Computed values

At the r²SCAN + Boltzmann transport level, Pd3Be in Cmcm (remark: this method missed its lab check) shows a phonon-limited electrical resistivity along a at 373 K of 4.80 μΩ-cm, a b-axis phonon-limited resistivity at 373 K of 7.18 μΩ-cm, a phonon-limited electrical resistivity along c at 373 K of 9.91 μΩ-cm and a direction-averaged phonon-limited resistivity at 373 K of 6.68 μΩ-cm.